(100)-oriented Si0.5Ge0.5 in the 2×1 dimer reconstruction with one chemisorbed Cl at every dimer atom, C atom (in C4H10AlO; bonded to 3 H and C; one of 2 alike) of reacted AlMe2(OiPr) (split into C4H10AlClO (with Cl from the slab, with no bond to the surface) and CH3 (on Ge)), coverage 0.82 × 10¹⁴ cm⁻²; r²SCAN ΔSCF on r²SCAN+rVV10 geometries (remark: not checked against measurements; one random arrangement of the alloy; other products may be lower); C 1s core-level shift (CLS) referenced to the C atom with 3 H and one C as neighbors in an isolated AlMe2(OiPr) molecule: -0.79 eV; initial-state part of the C 1s shift (relative to C bonded to 3 H and C in gaseous AlMe2(OiPr)): 0.30 eV; final-state effect on the C 1s binding-energy shift with respect to C bonded to 3 H and C in gaseous dimethylaluminum isopropoxide: -1.09 eV
low-cristobalite SiO2 (101) facet terminated by single silanols at 4.9/nm², C atom (in a molecule with no bond to the surface; bonded to 3 H and C; C-C 1.51 Å; one of 3 alike) of intact adsorbed Zr(NEtMe)4, coverage 0.61 × 10¹⁴ cm⁻²; PBEsol ΔSCF on r²SCAN+rVV10 geometries (remark: not checked against measurements; at best metastable, as a reacted form is lower); ΔBE(C 1s) relative to the C bonded to 3 H and C in gaseous tetrakis(ethylmethylamino)zirconium: -0.24 eV
hydroxylated α-Al2O3(0001), with 5.1 terminal OH and 5.1 bridging OH per nm², C atom (in C6H8N, which has no bond to the surface; bonded to 2 C and N) of reacted aniline (turned into C6H8N (with H from the slab, with no bond to the surface)), coverage 0.73 per nm²; r²SCAN ΔSCF on r²SCAN+rVV10 geometries (remark: not checked against measurements; other products may be lower); C 1s binding energy minus that of C attached to N and 2 C in gas-phase C₆H₅NH₂: 0.93 eV; initial-state part of the C 1s shift (relative to C bonded to N and 2 C in gaseous aniline): 1.76 eV; final-state (screening) part of the C 1s shift (relative to C bonded to N and 2 C in gaseous aniline): -0.83 eV
β-Si3N4(0001) surface with 6.0 NH2 and 6.0 NH groups per nm², C atom (in C5H4F3O2, which has no bond to the surface; bonded to 3 H and C) of reacted trifluoroacetylacetone (enol) (split into C5H4F3O2 (with no bond to the surface) and H (on N)), coverage 0.67 × 10¹⁴ cm⁻²; r²SCAN ΔSCF on r²SCAN+rVV10 geometries (remark: not checked against measurements; other products may be lower); core-level C 1s binding-energy shift (relative to C bonded to 3 H and C in gaseous Htfac): -2.62 eV; initial-state part of the C 1s shift (relative to C bonded to 3 H and C in gaseous Htfac): -1.70 eV; final-state (screening) part of the C 1s shift (relative to C bonded to 3 H and C in gaseous Htfac): -0.92 eV